DFT results

rev-vdW-DF2 run on bare Ir(111) surface, band of the skeletal bend at CH bonded to two C and Ir (mixed with the symmetric Ir-C stretch of CH bonded to two C and Ir; the 4th highest in wavenumber of 4 such; 2 modes per cell) at the reacting site after the step RuCp2 → Ru(C5H5)* + C5H5*, cell covering 1.0 square nanometres (remark: such values missed their lab check in r2SCAN+rVV10; the product may have lower forms) finished: mean harmonic wavenumber weighted by IR intensity = 413 cm-1
HSE06 (relaxed in HSE06) run on O vacancy capturing one H in amorphous In-Ta-O (In:Ta = 5:1), EF − E_CBM = 0, vs. ½O2 and ½H2 (remark: a learned potential made the glass; not checked against measurements; single trapped electrons weren't searched, and may be lower in hybrids; at some sites another trap is over 1 eV lower) finished: formation energy standard deviation among defect sites, charge -1 = 0.64 eV
r2SCAN+rVV10 run on α-cristobalite SiO2(101) with a single-silanol density of 4.9 nm⁻², band of the O-H stretch of OH bonded to Hf and Si (one mode per cell) at the reacting site after the step O-HfBr3* + H2O → O-HfBr2(OH)* + HBr (earlier: HfBr4 binds at O-H and loses Br as HBr), cell covering 1.6 square nanometres (remark: the product may have lower forms) finished: ⟨d⟩ of the stretching bonds = 0.966 angstrom, Cartesian spring constant between the bonded atoms along the internuclear axis = 47.6 eV/Å²
DFT (r2SCAN) run on zinc blende ZnO with Ce on 2.08% of the cation sites and compensating vacancies on 2.08% of the cation sites, stress-free, one quasi-random Zn46CeO48 cell (remark: not checked against measurements) finished: unit-cell dimension a = 4.555 angstrom
RPBE//r2SCAN+rVV10 run on Si(111), with one H on each top Si atom, etch step (*Si)2SiI2 → the surface without it + SiI2(g) (SiI2 leaving; once the site has reacted with 1 HI), 1.15 nm² cell (remark: not checked against measurements; the product is barely a minimum) finished: ΔEr with products still adsorbed = 1.78 eV
ωB97X-D3(BJ) run on reactant complex of the gas-phase ligand exchange Ni(Me-amd)2 + BH3 → NiH(Me-amd) + BH2N(C(CH3)(NCH3))(CH3), singlet; Me-amd: N,N'-dimethylacetamidinate (remark: spin-contaminated) finished: B-N internuclear distance for the bond formed in going from reactants to products = 1.63 angstrom, bond order (Mayer) of the B–N bond formed on going from reactants to products = 0.68
LAK ΔSCF on r2SCAN geometries run on amorphous In-Ga-Zn oxide (In:Ga:Zn = 2:3:1), random atom, defect-free (remark: not checked against measurements; a learned potential made the glass) finished: ΔEB(In 3d) relative to the In average in the defect-free film (mean of 16 sites) = -0.09 eV, lowest of 16 site-resolved indium 3d binding-energy shifts, with the indium mean in the defect-free film taken as zero = -0.65 eV, In 3d core-level shift (CLS) from the mean In 3d BE of the defect-free film, maximum across 16 sites = 0.32 eV, dispersion (1 s.d.) of indium 3d core-level shifts among 16 sites = 0.26 eV, mean In 3d core-level binding-energy shift over the 4 sites bonded to 5 O (relative to the In mean in the defect-free film) = -0.17 eV, mean In 3d core-level binding-energy shift over the 12 sites bonded to 6 O (relative to the In mean in the defect-free film) = -0.07 eV
ωB97M-V/C-PCM//B3LYP-D4 with no outer waters run on aqueous 1:1 reaction of [Y(H2O)8]³⁺ with the C2H6O7P2²⁻ anion yielding [Y(C2H6O7P2)(H2O)7]⁺ plus H2O, ligand, in any protonation state: 1-hydroxyethane-1,1-diphosphonate (remark: the same calculation in ωB97M-V/SMD missed its lab check) finished: log stability constant (log₁₀ K) at 25 °C = 28.3